DFT results

low-density amorphous structure of InGaZnO4 at 5.53 grams per cubic centimetre, O atom (bonded to 2 In and 1 Ga; 3.40 Å from the defect) at an O vacancy (charge +2; the missing O was bonded to 2 In and 1 Ga; nearest metals In at 2.2 Å, Ga at 2.3 Å, In at 2.4 Å, In at 3.3 Å and Ga at 3.6 Å) | DFT (r2SCAN) (remark: such values missed their lab check; a learned potential made the glass) | ¹⁷O quadrupolar coupling constant C_Q 4.48 MHz | quadrupolar asymmetry parameter ηQ 0.16
amorphous indium gallium zinc oxide with an atomic ratio of In:Ga:Zn = 1:1:2, O atom (bonded to 1 In and 3 Zn; 3.28 Å from the defect) at an O vacancy (charge 0; the missing O was bonded to 2 In and 2 Zn; nearest metals Zn at 1.7 Å, In at 2.0 Å, In at 2.1 Å, Zn at 2.4 Å and In at 3.2 Å) | DFT (r2SCAN) (remark: such values missed their lab check; a learned potential made the glass) | ¹⁷O quadrupolar coupling constant C_Q 3.01 MHz | quadrupolar asymmetry parameter ηQ 0.56
amorphous In-Ga oxide (In:Ga = 3:1), O atom (bonded to 1 In and 2 Ga; 3.18 Å from the defect) at an O vacancy holding one H (charge +1; as H on metal; the missing O was bonded to 3 In and 1 Ga; nearest metals In at 2.1 Å, In at 2.4 Å, In at 2.5 Å, Ga at 3.2 Å and Ga at 3.4 Å) | LAK on r2SCAN geometries (remark: such values missed their lab check; a learned potential made the glass; includes a lasting rearrangement of the glass) | ¹⁷O quadrupolar coupling constant C_Q 5.20 MHz
amorphous indium gallium zinc oxide with an atomic ratio of In:Ga:Zn = 2:1:1, O atom (bonded to 3 In; 3.16 Å from the defect) at interstitial H (charge -1; as a hydroxyl; nearest metals In at 2.5 Å, In at 2.7 Å, Zn at 2.8 Å, Zn at 2.8 Å and In at 2.9 Å) | HSE06 on r2SCAN geometries (remark: such values missed their lab check; a learned potential made the glass; the structure isn't a minimum in HSE06; metals trap two of the electrons, and in HSE06 such forms are almost never as stable as charge +1; includes a lasting rearrangement of the glass) | ¹⁷O quadrupolar coupling constant C_Q 4.36 MHz
amorphous In-Zn-O with In:Zn = 1:3, O atom (of a hydroxyl; neighbours Zn at 1.98 Å (which has 4 O), In at 2.17 Å (5 O), Zn at 2.33 Å (5 O); H at 0.996 Å; 1.0 Å from the defect) at interstitial H (charge +1; as a hydroxyl; nearest metals Zn at 2.5 Å, In at 2.6 Å, Zn at 2.6 Å, Zn at 2.6 Å and Zn at 2.6 Å) | DFT (r2SCAN) (remark: such values missed their lab check; a learned potential made the glass) | ¹⁷O quadrupolar coupling constant C_Q -4.66 MHz | quadrupolar asymmetry parameter ηQ 0.66
amorphous In-Ga-Zn oxide (In:Ga:Zn = 1:3:6), O atom (bonded to 1 Ga and 2 Zn; 2.71 Å from the defect) at interstitial H (charge -1; as H on metal; nearest metals Ga at 1.6 Å, Ga at 2.3 Å, Zn at 2.6 Å, Zn at 3.1 Å and Zn at 3.3 Å) | DFT (r2SCAN) (remark: such values missed their lab check; a learned potential made the glass; usually not the lowest form at this charge) | ¹⁷O quadrupolar coupling constant C_Q 4.59 MHz | quadrupolar asymmetry parameter ηQ 0.85
amorphous indium gallium zinc oxide with an atomic ratio of In:Ga:Zn = 1:3:2, O atom (bonded to 1 Ga and 2 Zn; 3.25 Å from the defect) at interstitial H (charge -1; as H on metal; nearest metals Zn at 1.7 Å, Zn at 2.1 Å, Ga at 2.5 Å, In at 3.2 Å and Zn at 3.4 Å) | LAK on r2SCAN geometries (remark: such values missed their lab check; a learned potential made the glass; usually not the lowest form at this charge; the sign means little, as η is near 1) | ¹⁷O quadrupolar coupling constant C_Q -3.18 MHz
amorphous indium gallium zinc oxide with an atomic ratio of In:Ga:Zn = 4:2:3, O atom (bonded to 2 In, 1 Ga and 1 Zn; 3.15 Å from the defect) at an O vacancy holding one H (charge +1; as H on metal; the missing O was bonded to 3 In; nearest metals In at 2.1 Å, In at 2.2 Å, In at 2.4 Å, In at 3.1 Å and In at 3.2 Å) | DFT (r2SCAN) (remark: such values missed their lab check; a learned potential made the glass; the sign means little, as η is near 1) | ¹⁷O quadrupolar coupling constant C_Q -2.67 MHz | quadrupolar asymmetry parameter ηQ 0.90